First-principles data

| crystal | space group | theory | shear modulus μ [GPa] | elastic modulus [GPa] |
|---|---|---|---|---|
| 2H-YCuO2 | P63/mmc | r2SCAN+rVV10 | 35 | 97 |